First-principles data

HSE06 ΔSCF on r2SCAN+rVV10 geometries predicts that an Al atom (bonded to H and 2 C, and to O of the surface) of intact adsorbed AlHMe2 on hydroxylated (0001) surface of α-Al₂O₃ with a bridging OH density of 15.3 nm⁻² (0.73 nm⁻² coverage) (remark: not checked against measurements) has a core-level Al 2p3/2 binding-energy shift (relative to Al bonded to H and 2 C in gaseous AlHMe2) of -2.75 eV.